First-principles data

When GeZr₄O₁₀ (No. 139) (P = 4 GPa) is calculated with GGA-PBEsol, the unit-cell parameter a is 3.532 angstrom, the lattice parameter c is 25.00 angstrom, the ρ_calc is 6.362 g/cm³, the mean NN distance is 2.156 angstrom, the shortest O nearest-neighbour distance is 2.125 angstrom and the maximum first-shell O–neighbour separation r_max is 2.539 angstrom.